DFT results

With r²SCAN, we obtain for Li7CuCo8C32O32 (P-43m) a theoretical density of 1.78 g/cm3, an E_hull (compound itself excluded from the hull) of 357 meV/atom and an atomisation energy per atom of 5.64 eV/atom.
With r²SCAN, we obtain for a ThGa2Si2(0001) slab (P63/mmc) a work function of 4.63 eV.
Calculations on Y2MoO6 (P2/c) with r²SCAN yield a magnetization M of 0.00 μ_B/atom.
With the study of doping limits (r²SCAN, against HSE06's band edges), we obtain for Ca2HgO2(O2) (C2/m) a p-type doping limit relative to the valence band maximum of -0.30 eV and an n-type pinning energy below the CBM of 0.85 eV.